crystal & symmetry & system & theory & workfunction [eV] \\
\hline
(11-20)-oriented ZrPdZn surface & #194 & - & DFT (r2SCAN) & 4.25 \\
(310)-oriented Zr4NiZn surface & #97 & without spin polarization & DFT (r2SCAN) & 3.77 \\
(100)-oriented Hf3Tl surface & #139 & - & DFT (r2SCAN) & 3.96 \\
(100)-oriented Sc2Co5B4 surface & #55 & - & DFT (r2SCAN) & 3.90 \\
(411)-oriented NbPt8 surface & #139 & - & DFT (r2SCAN) & 5.28 \\
(012)-oriented Pt2Al surface & #51 & - & DFT (r2SCAN) & 5.17 \\
alpha-ThSi2-type LaSi2 & I41/amd & (001) surface & DFT (r2SCAN) & 4.65 \\
Hg27PS26 & F-43m & (110) surface & DFT (r2SCAN) & 5.84 \\